Simulation summary

pristine Cu(111), ordered monolayer of the alcohol C4H10O (R-OH → RO* + ½ H2, R = butyl), molecules packed at 5.21 per nm², 2 to a cell
functional: rev-vdW-DF2
remark: this kind of calculation missed its lab check; such changes were mostly too negative
ΔWF upon coating: -1.60 eV

unmodified HfO2(-111) in the monoclinic phase, ordered monolayer of the sulfonic acid C12H26O3S (R-SO3H → RSO3* + H*, R = dodecyl, H* on a surface anion), molecules packed at 2.29 per nm², 1 to a cell
functional: optB88-vdW on rev-vdW-DF2 geometries
remark: this kind of calculation missed its lab check; such changes were mostly too negative
coating-induced work function change Δφ from the vacuum level shift under flat-band conditions: -1.32 eV

hydroxyl-covered (0001) plane of α-phase Al2O3 with 15.3 × 10¹⁴ bridging OH groups per cm², ordered monolayer of the aminosilane C8H21NSi (O-H* + R-SiMe2(NMe2) → O-SiMe2R* + HNMe2, R = butyl), molecules packed at 3.41 per nm², 2 to a cell
functional: rev-vdW-DF2
remark: this kind of calculation missed its lab check; such changes were mostly too negative
coating-induced work function change Δφ from the vacuum level shift under flat-band conditions: 0.42 eV

pristine Mo(110), ordered monolayer of the amine C4H11N (R-NH2 → RNH2*, R = butyl), molecules packed at 3.58 per nm², 1 to a cell
functional: BEEF-vdW on rev-vdW-DF2 geometries
remark: this kind of calculation missed its lab check; such changes were mostly too negative
ΔWF upon coating: -2.30 eV

bare rutile TiO2(110), ordered monolayer of the thiol C4H10S (R-SH → RS* + H*, R = butyl, H* on a surface anion), molecules packed at 3.49 per nm², 2 to a cell
functional: r2SCAN+rVV10 on rev-vdW-DF2 geometries
remark: this kind of calculation missed its lab check; sensitive to the slab's thickness; such changes were mostly too negative; protons moved, so the layer isn't quite the equation's product
coating-induced work function change Δφ from the vacuum level shift under flat-band conditions: -1.26 eV

OH-terminated α-cristobalite SiO2(101) (single silanols, 4.9 nm⁻²), ordered monolayer of the silanetriol C12H12O3Si (O-H* + R-Si(OH)3 → O-Si(OH)2R* + H2O, R = biphenyl-4-yl), molecules packed at 4.9 per nm², 2 to a cell
functional: BEEF-vdW on rev-vdW-DF2 geometries
remark: this kind of calculation missed its lab check; such changes were mostly too negative; the silanes aren't cross-linked; includes a rearrangement of the surface
coating-induced work function change Δφ from the vacuum level shift under flat-band conditions: -0.71 eV

bare monoclinic ZrO2(-111), ordered monolayer of the carboxylic acid C9H18O2 (R-COOH → RCOO* + H*, R = octyl, H* on a surface anion), 2.25 molecules per nm², 1 per cell
functional: BEEF-vdW on rev-vdW-DF2 geometries
remark: this kind of calculation missed its lab check; such changes were mostly too negative
coating-induced work function change Δφ from the vacuum level shift under flat-band conditions: -1.08 eV

unmodified WO3(001) in the monoclinic phase, ordered monolayer of the thiol C10H5F17S (R-SH → RS* + H*, R = 1H,1H,2H,2H-perfluorodecyl, H* on a surface anion), molecules packed at 1.84 per nm², 1 to a cell
functional: BEEF-vdW on rev-vdW-DF2 geometries
remark: this kind of calculation missed its lab check; such changes were mostly too negative; protons moved, so the layer isn't quite the equation's product
coating-induced work function change Δφ from the vacuum level shift under flat-band conditions: -0.49 eV

pristine Au(111), ordered monolayer of the thiol C4H10S (R-SH → RS* + ½ H2, R = butyl), molecules packed at 3.92 per nm², 2 to a cell
functional: BEEF-vdW on rev-vdW-DF2 geometries
remark: this kind of calculation missed its lab check; without the metal adatoms that real thiolates bind; such changes were mostly too negative; without the herringbone reconstruction
ΔWF upon coating: -1.12 eV

bare (111) surface of Cu2O, ordered monolayer of the phosphonic acid C2H7O3P (R-PO(OH)2 → RPO3H* + H*, R = ethyl, H* on a surface anion), molecules packed at 4.84 per nm², 3 to a cell
functional: optB88-vdW on rev-vdW-DF2 geometries
remark: this kind of calculation missed its lab check; such changes were mostly too negative; a non-stoichiometric surface may be more stable; not every molecule is bonded to the surface; protons moved, so the layer isn't quite the equation's product; includes a rearrangement of the surface
coating-induced work function change Δφ from the vacuum level shift under flat-band conditions: -1.13 eV

pristine Ta(110), ordered monolayer of the thiol C4H10S (R-SH → RS* + ½ H2, R = butyl), molecules packed at 3.72 per nm², 2 to a cell
functional: r2SCAN+rVV10 on rev-vdW-DF2 geometries
remark: this kind of calculation missed its lab check; such changes were mostly too negative
ΔWF upon coating: -2.32 eV

bare Ru(0001), ordered monolayer of the thiol C11H24S (R-SH → RS* + ½ H2, R = undecyl), 3.97 molecules per nm², 1 per cell
functional: BEEF-vdW on rev-vdW-DF2 geometries
remark: this kind of calculation missed its lab check; such changes were mostly too negative
ΔWF upon coating: -1.97 eV

bare (100) surface of TiN, ordered monolayer of the thiol C11H24OS (R-SH → RS* + ½ H2, R = 11-hydroxyundecyl), molecules packed at 3.74 per nm², 1 to a cell
functional: rev-vdW-DF2
remark: this kind of calculation missed its lab check; such changes were mostly too negative
ΔWF upon coating: 0.79 eV

bare Ag(111), ordered monolayer of the thiol C12H26S (R-SH → RS* + ½ H2, R = dodecyl), 3.97 molecules per nm², 2 per cell
functional: r2SCAN+rVV10 on rev-vdW-DF2 geometries
remark: this kind of calculation missed its lab check; without the metal adatoms that real thiolates bind; such changes were mostly too negative
ΔWF upon coating: -0.69 eV

pristine W(110), ordered monolayer of the thiol C8H18S (R-SH → RS* + ½ H2, R = octyl), molecules packed at 4.72 per nm², 1 to a cell
functional: optB88-vdW on rev-vdW-DF2 geometries
remark: this kind of calculation missed its lab check; such changes were mostly too negative; noisy by about 0.05 eV
ΔWF upon coating: -2.02 eV

pristine Pt(111), ordered monolayer of the thiol C12H10S (R-SH → RS* + ½ H2, R = biphenyl-4-yl), molecules packed at 3.75 per nm², 1 to a cell
functional: r2SCAN+rVV10 on rev-vdW-DF2 geometries
remark: this kind of calculation missed its lab check; such changes were mostly too negative
ΔWF upon coating: -1.99 eV